Simulation summary

Compound; Space group; Method; Remark; Crystal density [g/cm3]
GdMn3V4O12; R-3; r2SCAN+U; -; 5.78
Ni2Pd4Zn; C2/m; r2SCAN meta-GGA; -; 10.6
La2Ni4InSn3; P-4m2; r2SCAN meta-GGA; -; 8.03
Cu3Co(PO4)4; Pm; r2SCAN+U; -; 3.55
BaLaAlTe4; P21/m; r2SCAN+rVV10; -; 5.45
LaPt2Ga2; P4/nmm; r2SCAN meta-GGA; elastically unstable; 11.4
Sc3Co; Pnma; r2SCAN meta-GGA; -; 3.95
ErPt2Si2; I4/mmm; r2SCAN meta-GGA; elastically unstable; 12.1
MgMoF5; C2/c; r2SCAN+U; -; 3.79
La2Rh3GeSi4; P-4m2; r2SCAN meta-GGA; -; 7.13
Sr2AgCuSe2F2; P-4m2; r2SCAN meta-GGA; -; 5.86
LiLa2Ge4Si2; Cmmm; r2SCAN meta-GGA; -; 5.44